individual In adatom on a bare ($\bar{1}$11)-oriented monoclinic ZrO$_{2}$ substrate by transition-state theory on r2SCAN+rVV10 (remark: this method missed its lab check on barriers) -> rate per path of hopping in the second easiest direction (25 °C) 77000 s⁻¹, rate per path of hopping in the second easiest direction (100 °C) 2.7e+06 s⁻¹, rate per path of hopping in the second easiest direction (250 °C) 1.6e+08 s⁻¹, rate per path of hopping in the second easiest direction (400 °C) 1.5e+09 s⁻¹
Ir(111), with a quarter layer of O in fcc hollows (2×2), band of the C-C stretch of CH2 bonded to C and Ir (one mode per cell) at the reacting site after the step Ru(EtCp)2 → C14H17Ru* + H* (Ru(EtCp)2 dissociates at a C-H bond of an ethyl's CH3), 1.0 nm² cell by DFT-PBEsol (remark: not checked against measurements; the product may have lower forms) -> infrared intensity (per cell, field normal to the surface) 0.3 km/mol
gaseous OsOF2, name: difluorooxoosmium by binary-encounter-Bethe (BEB) theory on Hartree-Fock orbitals with an ωB97M-V threshold (remark: not checked against measurements) -> total electron-impact ionization cross section at 12 eV 0.157 Å²
clean (0001) face of Al$_{2}$O$_{3}$ in the alpha phase, O atom (bonded to C and Ti, and to Al of the surface; one of 3 alike) of intact adsorbed Ti(OMe)4, coverage 0.73 per nm² by HSE06 ΔSCF on r2SCAN+rVV10 geometries (remark: its lab check passed, but had no case like this) -> core-level O 1s binding energy (from the vacuum level of the adsorbate-free surface, calibrated to one measured line) 537.49 eV, core-level O 1s binding-energy shift (relative to the substrate's own line) 2.26 eV
monoclinic HfO$_{2}$, Hf-site vacancy next to Nb on the Hf site (VHf–NbHf), charge -3, atom: Nb with 7 O at 1.81 to 2.40 Å, part of the defect by HSE06 ΔSCF on r2SCAN geometries (remark: such values missed their lab check, which had only other elements) -> core-level Nb 3d binding-energy shift (relative to Nb on Hf's site at charge +1) -1.34 eV
gas-phase metathesis (C5H5)Ru(CO)₂(C₂H₅) + GeH$_{4}$ → (C5H5)Ru(CO)₂H + GeH$_{3}$CH$_{2}$CH$_{3}$ by ωB97X-D3(BJ) -> Ru-C distance (reacting bond in the first reactant) 2.13 Å, Ru-C Mayer bond order (reacting bond in the first reactant) 0.91, Hirshfeld charge on the Ru in the first reactant 0.33 e, Ge-H distance (reacting bond in the second reactant) 1.53 Å, Ge-H Mayer bond order (reacting bond in the second reactant) 0.96, Hirshfeld charge on the Ge in the second reactant 0.24 e
ordered AlSb$_{0.125}$As$_{0.875}$ (space group F$\bar{4}$3m), H on the Sb site (HSb), an ordered alloy by DFT-HSE06 -> transition level above valence band (+2/0) 0.64 eV, transition level below conduction band (+2/0) 1.03 eV
(101) surface of α-cristobalite SiO$_{2}$ with 4.9 Q³ silanols/nm², band of the antisymmetric Si-O stretch of O bonded to two Si (one mode per cell) at the reacting site before the step O-SiMe3* + Si2Cl6 → O-Si(SiCl3)Cl2* + SiMe3Cl (earlier: SiMe3(NMe2) binds at O-H and loses NMe2 as HNMe2; SiCl3 = trichlorosilyl), 1.6 nm² cell by rev-vdW-DF2 (remark: such values missed their lab check in r2SCAN+rVV10) -> harmonic wavenumber 1042 cm-1
SbBr$_{3}$(cr), molecular crystal, space group Pnma, 4 formula units per primitive cell by rev-vdW-DF2 (remark: this method missed its lab check on differences between like compounds; this functional's sublimation energies depend on the pseudopotentials) -> static sublimation energy (no vibrations) 89.0 kJ/mol, sublimation enthalpy at 298 K 84.1 kJ/mol, energy to separate the crystal into unrelaxed molecules 105.0 kJ/mol, energy change of a free molecule on relaxing from its shape in the crystal -16.0 kJ/mol
pristine NiAl(110), ordered monolayer of the alkyne C8H6 (R-C≡CH → RCC* + ½ H2, R = phenyl), 3.46 molecules per nm², 2 per cell by rev-vdW-DF2 -> mean number of bonds to the surface 5 per molecule, mean bond length from the molecule's C to the surface's Ni 1.98 Å, mean bond length from the molecule's C to the surface's Al 2.28 Å
a-In-Zn-O (cation ratio In:Zn = 1:3), Zn atom (bonded to 4 O; 3.86 Å from the defect) at interstitial H (charge +1; as a hydroxyl; nearest metals Zn at 2.4 Å, Zn at 2.5 Å, Zn at 2.7 Å, In at 2.8 Å and Zn at 3.0 Å) by LAK on r2SCAN geometries (remark: such values missed their lab check; a learned potential made the glass) -> quadrupole coupling C_Q of ⁶⁷Zn -15.4 MHz
fcc Cu Σ13 (431)[$\bar{1}$11] symmetric tilt grain boundary containing F, one solute atom per 0.98 nm² by DFT-r2SCAN (remark: this method missed its lab check) -> segregation energy from a substitutional site in bulk Cu (negative if bound) (most stable site) -1.35 eV
extra Ni atom in organosilicate glass (SiCOH) with one methyl group to three Si, charge 0, mean over cells' lowest sites by DFT-r2SCAN (remark: not checked against measurements; the glass is a bond-switching model) -> solution energy (against bulk Ni) 2.94 eV, solution energy (against a free Ni atom) -1.65 eV
polar orthorhombic (Pca21) HfO2 with N on 1.56% of the anion sites and H on 1.56% of the anion sites, stress-free, Hf32O62NH cell by DFT-PBEsol (remark: not checked against measurements) -> lattice constant a 5.225 Å, lattice constant b 5.017 Å, lattice constant c 5.048 Å
Ti interstitial in a-W$_{2}$C, relaxed from the largest voids, mean over sites by PBEsol on r2SCAN geometries (remark: the same calculation in r2SCAN missed its lab check; a learned potential made the glass; the glass settled further at some sites; other atoms move most in some hops; an estimate, as the glass settled further at some sites; some hops end in hardly any well; single hops understate the barrier to diffusion) -> solution energy at the easiest hop's saddle (against bulk Ti) 2.33 eV
SiHCl$_{3}$ adsorbate on the Si termination of TaSi$_{2}$(10$\bar{1}$2) with an existing CH$_{3}$ adlayer (7.9 CH$_{3}$ nm⁻²), 1.53 nm² cell by RPBE//rev-vdW-DF2 (remark: the same calculation in rev-vdW-DF2 missed its lab check on clean surfaces; the surface itself rearranges; the layer has a lower arrangement that the search missed) -> adsorption energy (negative if bound) 0.13 eV